Simulation summary

Cu at an interstitial site next to a C-on-O substitution (Cu$_{\mathrm{i}}$–C$_{\mathrm{O}}$) in α-quartz SiO$_{2}$ (P3$_{2}$21) (charge +1, spin 1, about C1 symmetry, nucleus: C with 2 Si at 1.79 Å and 1 Cu at 1.90 Å, part of the defect and with the most spin) was studied in r2SCAN on HSE06 geometries (remark: the ground state is unsure; in a test radical the isotropic part was over 25% off the all-electron value), where its A$_{iso}$(¹³C) equals 93.8 MHz and its ¹³C anisotropic hyperfine parameter b (A∥ = a + 2b) equals -26.2 MHz.
H at an interstitial site next to substitutional N (H$_{\mathrm{i}}$–N$_{\mathrm{C}}$) in diamond (C) (charge +1, spin 1/2, about C3v symmetry, nucleus: C with 1 H at 1.20 Å and 3 C at 1.48 Å, with the most spin) was studied in DD-PBE0 on HSE06 geometries, where its A$_{iso}$(¹³C) equals 70.7 MHz, its ¹³C anisotropic hyperfine parameter b (A∥ = a + 2b) equals 63.8 MHz and its spin density integrated over the atom's Voronoi cell equals 0.404 electrons.